Simulation summary

r2SCAN predicts that Y2CoNi5 (R3m) has a density of 7.75 g/cm³, an energy above competing phases of 37 meV/atom, a cohesive energy of 4.79 eV/atom and a states at Fermi level of 0.82 per eV per atom.